DFT results

formula & symmetry & system & method & remark & result \\
\hline
orthorhombic ordered Ta$_{0.25}$Nb$_{0.75}$VAl & Pmm2 & - & PBEsol & - & electronic DOS in a window of about ±0.4 eV centered on the Fermi energy 0.875 states/eV per atom; Voigt–Reuss–Hill shear modulus 84.68 GPa; modulus of elasticity (Hill average) 218.5 GPa; largest normal-mode wavenumber at the simulation cell's Brillouin-zone center 512.2 cm-1; energy of mixing ΔE$_{mix}$ (reference states: TaVAl and NbVAl, both in space group Imma) 1.558 meV atom⁻¹; Poisson's ratio (Voigt–Reuss–Hill average) 0.290 \\
Hf3B4 & Immm & - & LDA & doubtful: it includes the strain energy of another functional's geometry & heat of formation -0.91 eV/atom \\
monoclinic AlAuSSe & P2 & - & SevenNet-0 (machine-learned potential) & - & heat of formation -0.60 eV/atom \\
rhombohedral AgO$_3$Ta & R$\bar{3}$c & - & LDA+U & - & calculated lowest direct bandgap 1.913 eV \\
tetragonal AsCa$_4$ClSSe & I$\bar{4}$m2 & +1% uniaxial strain along [100], other dimensions held & PET-MAD-S 1.6 (machine-learned potential) & - & energy relative to the unstrained structure 0.878 meV atom⁻¹; uniaxial stress (+ tensile, − compressive) 1.071 GPa \\
rhombohedral OZn & R3m & +1.5% uniaxial strain along [0001] & PET-OMat-S (machine-learned potential) & - & energy relative to the unstrained structure 1.262 meV atom⁻¹; uniaxial stress (+ tensile, − compressive) 2.268 GPa \\
tetragonal BCaCu$_2$Zn$_2$ & P4/mmm & - & HISS & - & bulk elastic modulus 87 GPa \\
tetragonal ordered KCaP$_{0.5}$As$_{0.5}$ & P4mm & - & r²SCAN & doubtful & orientationally averaged effective hole mass (harmonic average) 1.415 m₀ \\
monoclinic Cu$_2$SeSnTe$_3$Zn & Cm & +2% biaxial strain in the (001) plane & HSEsol & doubtful & calculated lowest direct bandgap 0.487 eV \\
tetragonal CSi$_5$ & I$\bar{4}$m2 & at 5 GPa & PET-OMAD-S (machine-learned potential) & - & V/N 15.7 Å^3/atom \\
rhombohedral Ca$_2$Co$_3$Cu & R$\bar{3}$m & - & r²SCAN & without LO-TO splitting & top zone-centre optical mode 236 cm-1 \\
trigonal LiLuS$_2$ & P$\bar{3}$m1 & - & SevenNet-0 (machine-learned potential) & - & bulk elastic modulus 45 GPa \\